Simulation summary

Measurements on CrAlGe (TiSi2 type, Fddd) find a saturation moment per atom of 0.137 μB (5 K, spontaneous moment). We ran r2SCAN meta-GGA on CrAlGe (Fdd2, orthorhombic) and found that its largest atomic moment is 2.72 μB, its magnetisation is 0.00 T, its size of the spin polarisation at Fermi level is 0.00 % and its lead of parallel spins over the best other order is -65 meV per magnetic atom.
We ran HSE06, with r2SCAN's spin-orbit correction on Ca2LaGa3O8 (Pmc21, orthorhombic) (wavelength: 193, thickness: 2000, diameter: 80, bias: 5, gap: HSE06, bands: semilocal) and found that its computed band gap in the photodiode is 4.54 eV.
We ran r2SCAN meta-GGA on HfVP (Pnma, orthorhombic) and found that its bulk modulus is 195 GPa.
When MgIn4Se7 (C2, monoclinic) is calculated with HSEsol, the static dielectric constant is 10.
When CuAu-ordered GaAlN2 (P-4m2) (temperature: 300, grain: 20) is calculated with Boltzmann equation in PET-MAD, on a structure that the potential relaxed and DFT didn't, the share of the lattice thermal conductivity that is tunnelling between modes at 300 K by the Boltzmann equation in a learned potential is 0.00 %, the share of the heat-carrying phonons' scattering that is by four-phonon collisions at 300 K by the Boltzmann equation in a learned potential is 2.0 %, the free path beyond which half of the heat is carried at 300 K by the Boltzmann equation in a learned potential is 298.2 nm, the lattice thermal conductivity along a at 300 K by the Boltzmann equation in a learned potential is 150.03 W/(m K), the lattice thermal conductivity along b at 300 K by the Boltzmann equation in a learned potential is 150.03 W/(m K) and the lattice thermal conductivity along c at 300 K by the Boltzmann equation in a learned potential is 118.58 W/(m K).
When VW3(221) surface (Pm-3n, cubic) is calculated with r2SCAN meta-GGA, the surface energy is 3.6 J/m2.
When Ti2Ta2O9 (Cmcm, orthorhombic) is calculated with r2SCAN meta-GGA, the formation energy is -3.2 eV/atom.
We ran G₀W₀@r2SCAN on Al2SiC (R3m, rhombohedral) and found that its lifetime of electrons at 2 eV by G0W0 is 10.5 fs, its inelastic mean free path of electrons at 2 eV by G0W0 is 8.0 nm, its inelastic mean free path of electrons at 5 eV by G0W0 is 2.6 nm, its lifetime of holes at 2 eV by G0W0 is 12.1 fs and its inelastic mean free path of holes at 2 eV by G0W0 is 7.9 nm.
We ran r2SCAN meta-GGA on rhombohedral lanthanum oxyfluoride and found that its shear modulus is 54 GPa and its Young's modulus is 140 GPa.
We ran r2SCAN, from the Fermi surface on La3CCl3 (I4132, cubic) and found that its mean plasma frequency is 1.60 eV.
When Sc4TaNb3O16 (Pmm2, orthorhombic) is calculated with DFT (PBEsol), the bulk modulus is 201 GPa.
When Ta9IrSb2 (P-3c1, trigonal) is calculated with r2SCAN, intrinsic part, bands filled at 300 K, the spin Hall conductivity in r2SCAN is -1163 ħ/e S/cm and the spin Hall conductivity in r2SCAN with the spin along its own flow is 186 ħ/e S/cm.
We ran r2SCAN meta-GGA on CaY6SbS7 (F-43m, cubic) and found that its shear modulus is 49 GPa and its Young's modulus is 122 GPa.
We ran r2SCAN meta-GGA on LiIn2Ga4(111) surface (Fmmm, orthorhombic) and found that its surface energy is 0.6 J/m2.
We ran phonons at Γ and the response to a field (r2SCAN+rVV10) on GaGeAsTe (R3m) (temperature: 300, bands: hse06, carriers: electrons, doping: 19) and found that its static permittivity, as AMSET was given it is 12.0 and its polar phonon's effective energy is 27 meV.
When Sr2MgAs2 (Cmc21) is calculated with HSEsol, the computed least direct gap is 1.86 eV, the computed band gap with spin-orbit coupling is 1.71 eV, the density is 4.13 g/cm³ and the energy above competing phases is -28 meV/atom.
When Al3AsS6 (P63, hexagonal) is calculated with time-dependent r2SCAN, the main peak of electron energy loss by TDDFT is 18.4 eV.
We ran optB88-vdW on LiSrBi (Pnma) and found that its density is 5.85 g/cm³ and its energy above competing phases is -79 meV/atom.
When MnFeAl4N6 (R3m, rhombohedral) is calculated with r2SCAN meta-GGA, the magnetic moment is 0.0 μB/atom.
When CrRuB8 (Fdd2, orthorhombic) is calculated with time-dependent r2SCAN, the main peak of electron energy loss by TDDFT is 26.4 eV.
We ran r2SCAN meta-GGA on Re4Os2Ir (P21/m) and found that its shear modulus is 240 GPa and its Young's modulus is 602 GPa.
We ran r2SCAN+D4 on Si3C2S2(001) surface (P-4m2, tetragonal) and found that its ionization potential is 5.2 eV.
When Cu11CoIn4S16 (P-4m2) is calculated with r2SCAN+rVV10, the width of the hyperbolic range of photon energy is 0.00 eV, the chroma C* is 3, the lightness L* is 44, the redness a* is 0.00, the yellowness b* is -3 and the least plasma energy over polarisations is 1.67 eV.
When AlTi2O4 (Fd-3m, cubic) (wavelength: 633, thickness: 10) is calculated with DFT (PBEsol), the least plasma energy over polarisations is 3.34 eV, the ratio of the second-greatest to the greatest of the three principal plasma energies is 1, the width of the clear window above the lowest plasmon is 2.07 eV, the reflectance at 633 nm is 60 %, the plasmonic quality −ε1/ε2 at 633 nm is 1.33 and the lightness L* is 76.